First-principles data

Pd-Al compound PdAl2, film with its surfaces parallel to the (110) planes, about 15 Å thick by DFT-r2SCAN => DOS near EF (about ±0.2 eV) 0.382 states/eV per atom